{"formula": "orthorhombic CPb7", "sg": "No. 38", "xc": "MACE-MPA-0 (machine-learned potential)", "remark": "doubtful: it relaxed to a cell whose proportions differ from the given one's by over 8%", "formation energy [eV/atom]": 0.5}
{"formula": "orthorhombic Br2HfMnO2", "sg": "No. 25", "xc": "vdW-DF-C09", "magnetic moment [μB/atom]": 0.0}
{"formula": "orthorhombic AgGaS4Zn2", "sg": "No. 31", "xc": "DFT (PBEsol)", "computed band gap [eV]": 1.5}
{"formula": "hexagonal C2Cd3Ge3In2", "sg": "No. 187", "case": "at 3 GPa", "xc": "DFT (LDA)", "density of states within about 0.2 eV of the Fermi level [states/eV per atom]": 0.396}
{"formula": "In6Al2N7P", "sg": "Cm", "xc": "DFT (PBE)", "volume [Å³/atom]": 16}
{"formula": "NaLiO", "sg": "F-43m", "xc": "DFT (PBE)", "lattice constant a [Å]": 5.207, "density [g/cm³]": 2.161, "mean distance to the nearest neighbour [Å]": 2.255}
{"formula": "tetragonal Co2PdPtSi2", "sg": "No. 115", "case": "+4.5% uniaxial strain along [001]", "xc": "WC", "density of states within about 0.2 eV of the Fermi level [states/eV per atom]": 0.550}
{"formula": "Cd2HgS2Se", "sg": "P3m1", "xc": "Stillinger-Weber (force field)", "remark": "without LO-TO splitting", "highest zone-center phonon [cm-1]": 369}
{"formula": "tetragonal Ba2O6PbSn", "sg": "No. 123", "xc": "DFT (r2SCAN)", "remark": "doubtful", "density of states within about 0.2 eV of the Fermi level [states/eV per atom]": 0.022}
{"formula": "cubic In2NaSr", "sg": "No. 225", "case": "-2.4% uniaxial strain along [110], other dimensions held", "xc": "PET-OMat-S (machine-learned potential)", "energy relative to the unstrained cell [meV/atom]": 2.481, "uniaxial stress, positive in tension [GPa]": -1.126}
{"formula": "hexagonal CMo4N4Ta", "sg": "No. 187", "xc": "DFT (PBE)", "volume [Å³/atom]": 10}
{"formula": "rhombohedral Al2N5ScY2", "sg": "No. 160", "xc": "DFT (PBE)", "electron effective mass [m_e]": 0.30}
{"formula": "Au4InSb", "sg": "F-43m", "xc": "DFT (PBEsol)", "formation energy [eV/atom]": 0.0}
{"formula": "cubic STe3Zn4", "sg": "No. 215", "case": "-1.6% biaxial strain in the (001) plane", "xc": "PET-OMAD-S (machine-learned potential)", "energy relative to the unstrained cell [meV/atom]": 2.846, "mean in-plane stress, positive in tension [GPa]": -1.140}
{"formula": "Bi2WO6", "sg": "Aea2", "xc": "PBE0@PBE", "computed smallest direct gap [eV]": 3.832}
{"formula": "m-hafnia", "xc": "DFT (LDA)", "energy relative to the fluorite structure [meV/atom]": -56.35}